First-principles data

Crystal	Symmetry	Case	Theory	Remark	Result
Mo	Im3̄m, no. 229	freestanding [110]-oriented nanowire, 0.6 nm in diameter,, 8 atoms per repeat, 300 K, current along the wire	PBEsol + non-self-consistent spin-orbit coupling on rescaled r²SCAN geometries	not checked against measurements; functionals differ widely on its moments; the k-mesh may miscount a channel	ballistic conductance G_b 4.68 G₀; ballistic conductance per unit cross-sectional area 1.31 ×10¹⁵ S/m²; ratio of ballistic conductance per cross-sectional area to that of the bulk 1.07; conductivity relative to bulk at the same constant relaxation time 0.232
cyclo[CCH(O)CHCHCHCH]* + O* → cyclo[CCCH(O)CHCHCH]* + OH* on Ru(101̄1)	-	-	harmonic transition-state theory on RPBE//rev-vdW-DF2	-	200 °C forward rate constant per site at unit coverages, log10(k/s⁻¹) -2.8; 300 °C forward rate constant per site at unit coverages, log10(k/s⁻¹) -0.1; 400 °C forward rate constant per site at unit coverages, log10(k/s⁻¹) 1.9; log10(k_rev/s⁻¹) at 300 °C, per site at unit coverages 4.7